Simulation summary

wurtzite BP, Pᵢ center by DD-RSH-CAM -> transition level above valence band (+1/0) 0.77 eV, transition level below conduction band (+1/0) 0.97 eV, transition level above valence band (0/-1) 0.81 eV, transition level below conduction band (0/-1) 0.94 eV
KPt₂S₃ (No. 166) by r²SCAN -> rms displacement along one axis at 298 K (K) 0.182 Å, rms displacement along one axis at 298 K (Pt) 0.102 Å, rms displacement along one axis at 298 K (S) 0.111 Å
Sr₂La₂MgMnO₈ (No. 12) by r²SCAN -> mean field temperature 155 K, Curie Weiss temperature -173 K, magnon bandwidth 26 meV, fastest magnon speed 11 km/s
CaLaMg₂Au₄ (No. 123), 197Au Mössbauer spectrum by r²SCAN -> quadrupole splitting (Au) 0.16 mm/s, field gradient Vzz (Au) 1.46 ×10²¹ V/m², field gradient's asymmetry (Au) 0.64